Computed values

According to HSE06 hybrid DFT, BaNi2Sn2O7 (space group I4/mmm) (remark: not the ground state) has a formation energy from the elements of -1.80 eV per atom. At the DFT (PBEsol) level, Mg3S2Se (space group Immm, #71) shows a formation energy from the elements of -1.41 eV per atom. At the DFT (PBEsol) level, InAl4P5 (space group Imm2) shows a formation energy from the elements of -0.50 eV per atom. According to OFR2, YMoO4 (space group C2/c, #15) (remark: doubtful: it includes the strain energy of another functional's geometry) has a formation energy from the elements of -2.79 eV per atom. At the HSE06 hybrid DFT level, Ga4AlAsSb4 (space group R3m, #160) shows a formation energy from the elements of -0.28 eV per atom. At the MACE-MPA-0 (machine-learned potential) level, YGa4AlAs6 (space group P3m1, #156) shows a formation energy from the elements of -0.44 eV per atom. At the DFT-LDA level, CsInSe (space group Cmcm, #63) (remark: doubtful: it includes the strain energy of another functional's geometry) shows a formation energy from the elements of -0.82 eV per atom. At the r2SCAN+SOC level, Ag5Pt (space group Pmmm, #47) (remark: doubtful: it includes the strain energy of another functional's geometry) shows a formation energy from the elements of 0.00 eV per atom. At the DFT (PBEsol) level, AlB2-type chromium diboride shows a formation energy from the elements of -0.37 eV per atom. Experimentally, it has a formation enthalpy of -30 kcal/mol, or -0.434 eV/atom (hexagonal). At the HSE06 hybrid DFT level, YHfP2 (space group R-3m, #166) shows a formation energy from the elements of -1.64 eV per atom. At the SevenNet-0 (machine-learned potential) level, NiAs-type cobaltous sulfide (space group P63/mmc, #194) shows a formation energy from the elements of -0.31 eV per atom. Experiment gives it a formation enthalpy of -82.8 kJ/mol. According to r2SCAN meta-GGA, Ag2HgGeS2Se2 (space group Fmm2, #42) has a formation energy from the elements of -0.27 eV per atom.